Simulation summary

At the SCAN+rVV10 level, NbWMo2Te8 (space group No. 187) shows a N(E) within ~0.4 eV of EF of 0.328 states/eV per atom.

According to HSEsol, ZrRhZnIn (space group F-43m) has a N(E) within ~0.4 eV of EF of 0.328 states/eV per atom.

According to N12, a neutral vacant sulfur site (Va_S) in La3Te2S (space group No. 164) (24-atom cell) has a N(E) within ~0.4 eV of EF of 1.028 states/eV per atom.

According to HSE, a neutral Ga vacancy (4-fold site) in Ba2Zn4Ga3Si (space group P-4m2) (30-atom cell) has a N(E) within ~0.4 eV of EF of 0.364 states/eV per atom.